DFT results

According to r2SCAN, AuSnBi in F-43m has a mean Fermi velocity of 7.416 10⁵ m/s.